Simulation summary

trigonal RhLiRb2H6 (P-3m1, No. 164) / DFT-PBEsol / electron band mass 1.03 m₀
monoclinic ZrNa2Se3 (C2/m, No. 12), (010) facet, 6.0 Å film / DFT-PBEsol / calculated band gap Eg 0.7 eV